Computed values

At the DFT (r2SCAN) level, diffusion of the pair of substitutional Cu and a vacancy on Al sites along the coincidence interface of Al3Sc(111) with O-terminated α-quartz SiO2(0001) (near-coincidence 3:4 cell, rotated through 30°, SiO₂ layer under 1.7% and 1.7% in-plane strain) (remark: this method missed its lab check; an idealized interface; a lower structure may exist) shows an E_seg relative to the same defect in bulk Al₃Sc (negative = bound) of -2.18 eV.
At the RPBE level, diffusion of the interstitial O along the coincidence interface of Al3Sc(111) with N-terminated WC-type TaN(0001) (near-coincidence 1:4 cell, rotated through 0°, TaN layer under -1.6% and -1.6% in-plane strain) (remark: the same calculation in r2SCAN missed its lab check; an idealized interface) shows an E_seg relative to the same defect in bulk Al₃Sc (negative = bound) of -0.98 eV.